Simulation summary

At the MACE-MPA-0 (machine-learned potential) level, tetragonal Pb2TiSnO6 (space group I4mm) shows a bulk modulus of 76 GPa.

According to PBEsol, orthorhombic ordered WGe0.5Si1.5 (space group Amm2) (remark: doubtful: it includes the strain energy of another functional's geometry) has a formation energy of -0.3 eV per atom.

According to PBE0, v_Si⁰ (site 3 of 11) in monoclinic GeSi11 (space group Cm) (supercell size: 36 atoms) has a net spin moment of the cell of 0.000 μB and a largest spin moment on one atom of 0.001 μB.

According to rev-vdW-DF2, a sheet of AlSb (space group R-3m) (2 layers) has a density of states within about 0.2 eV of the Fermi level of 0.505 states/eV per atom.